Simulation summary

formula & symmetry & system & functional & calculated band gap [eV] \\
\hline
AcCuTeO$_6$ (11-20) surface & P312 & t$_{film}$ = 5.2 Å & HSE06 & 2.6 \\